DFT results

| Compound | System | Functional | Remark | Result |
|---|---|---|---|---|
| a parallel bilayer of MgCl2 on H-MoTe2 in AbA AbC stacking | sites lettered from the bottom, anions in capitals, strained to a common lattice | optB86b-vdW | not checked against measurements; sensitive to the choice of valence shells | energy relative to AbA BcA stacking 50.91 meV per unit cell; interlayer spacing between the facing atomic planes 3.912 Å |
| bare m-HfO2(001) surface | etch step SF6(g) → 2 F (each on 2 Hf) + SF4 (on 1 O) (SF6 breaking its S-F bond), 1.06 nm² supercell | transition-state theory on HSE06-D3(BJ)//r²SCAN+rVV10 | not checked against measurements; the surface is metastable, as it has a lower form | log10 of the rate of crossing the barrier in s⁻¹ (from the gas at 1 Torr, per free site, 25 °C) -16.4; log10 of the rate of crossing the barrier in s⁻¹ (from the gas at 1 Torr, per free site, 250 °C) -7.8; log10 of the rate of crossing the barrier in s⁻¹ (from the gas at 1 Torr, per free site, 600 °C) -3.0; log10 of the rate constant of crossing the barrier in s⁻¹ (from the adsorbed state, 25 °C) -10.7; log10 of the rate constant of crossing the barrier in s⁻¹ (from the adsorbed state, 250 °C) -0.2; log10 of the rate constant of crossing the barrier in s⁻¹ (from the adsorbed state, 600 °C) 5.5 |
| greenockite (CdS) | aluminum interstitial defect (Al_i) | DFT-HSE06 | a lower state may be missing; the guest may have taken a host atom's site; a charge may not be stable; this method missed its lab check | transition level above valence band (+3/+2) 1.58 eV; transition level below conduction band (+3/+2) 0.64 eV; transition level above valence band (+2/+1) 1.79 eV; transition level below conduction band (+2/+1) 0.44 eV |
| amorphous In-Zn-O with In:Zn = 1:1 | Zn atom (bonded to 4 O at 1.96 to 2.06 Å), undefected host, quenched structure no. 3 | DFT-r2SCAN | such values missed their lab check; a learned potential made the glass | quadrupole coupling C_Q of ⁶⁷Zn 17.9 MHz; field-gradient asymmetry η 0.47 |